DFT results

SevenNet-0 (machine-learned potential) gives Pt4ZnCd2Al (#42) a volume of 16.3 Å³/atom.
HSE predicts that TaCo2Al5 (P2/m) has a volume of 14.0 Å³/atom.